DFT results

DFT-PBEsol gives InCu2Sn4 in R-3m, no. 166 an incompressibility of 66 GPa. TPSS predicts that Mo3Ir in Pm-3n (-1% uniaxial strain along [111]) has a density of electronic states g(E) within roughly 0.2 eV on either side of the Fermi level of 1.134 states/eV per atom.